{"formula": "H_i defect in amorphous In-Zn oxide, cation ratio In:Zn = 1:2", "case": "EF at the CBM, referenced to ½H2", "xc": "DFT-r2SCAN", "remark": "a learned potential made the glass; the activation energy is too high, to judge by measurements", "standard deviation over samples of the lowest formation energy plus long-range migration barrier, charge +1 [eV]": 0.07}
{"formula": "gas-phase reaction MoO2(acac)2 → MoO2(acac) + acac", "case": "acac: acetylacetonate", "xc": "a collision-limit estimate on r2SCAN-D4//PBE0-D3(BJ) with Lindemann falloff", "remark": "not checked against measurements", "log₁₀ kub (s⁻¹), upper bound at T = 300 °C and p(N2) = 100 Pa": -8.2}
{"formula": "Ta at the coincidence interface of Mo(110) with Ru(0001)", "case": "one solute atom per 1.05 nm², matched at 15:16 surface cells, rotated by 24.7°, Ru strained by 3% and 0.9%", "xc": "DFT-r2SCAN", "remark": "not checked against measurements; an idealized interface, with no sites tried inside the Ru", "energy of segregation to the free ruthenium fracture surface from substitutional solution in bulk molybdenum (negative when exothermic) [eV]": 0.87}
{"formula": "β-Si3N4 (0001) facet functionalized with NH2 at 6.0/nm² and NH at 6.0/nm²", "case": "surface N atom (bonded to H and Si, and to Hf of the adsorbate; accepting an H bond from N, donating an H bond to N; 0.1 Å above the adsorbate-free surface's top heavy atom) beside the adsorbed product of the step N-Hf(C5H5)(NMe2)2* + N2H4 → N-Hf(C5H5)(NMe2)(NHNH2)* + HNMe2 (earlier: HfCp(NMe2)3 binds at N-H and loses NMe2 as HNMe2), coverage 0.67 × 10¹⁴ cm⁻²", "xc": "r2SCAN on r2SCAN+rVV10 geometries", "remark": "the product may have lower forms", "ground-state Bader charge of N [e]": -1.81, "Bader charge of N with the core hole (hole charge included) [e]": -1.49}